Computed values

crystal, space group, system, theory, result
MoPt2Si3, "Pmc2_1, No. 26", "Pt_Si[0] (next to 2 Mo, 4 Pt and 2 Si), 24-atom supercell", TM, average DOS within approximately ±0.4 eV of the Fermi level 0.364 states/eV per atom
HfWTi2O8, "Cmmm, No. 65", -, GGA-PBEsol, lowest q = 0 optical phonon frequency ν_opt (minus sign if imaginary) 92.47 cm^-1